* O vacancy near the interface of SiO2 on Si3N4 (model 2), z = 3.2 Å into a-SiO₂ (z = 0 at interface 1), bonding neighbors: 2 Si: TASK (remark: one site in one model; the same calculation in HSE06 missed its lab check) E(0/-1) − EV, with EV of amorphous Si₃N₄ 3.93 eV